Computed values

Compound; System; Method; Remark; Binding energy to the surface (negative if bound) [eV]
BuNH2 adsorbed on β-Si3N4(0001) with 6.0 NH2 and 6.0 NH per nm²; undissociated, 0.67 molecules/nm²; rev-vdW-DF2//r2SCAN+rVV10; not checked against measurements; -0.44